Calculated properties

formula	space group	case	method	calculated energy gap [eV]	measured
tetragonal Pb2InNbO6	P4/mmm	-	PBE0@PBE	3.43	-
brookite (TiO2)	-	(001) biaxial strain, ε = +2.4%	hybrid DFT (HSE06)	3.72	unstrained TiO2 (brookite, Pbca): band gap 3.2 eV (direct)
tetragonal In2NAs	P-4m2	-	PBE+D3	0.00	-
MoSTe	R3m	at 4 GPa	GW (G0W0@PBEsol)	0.42	-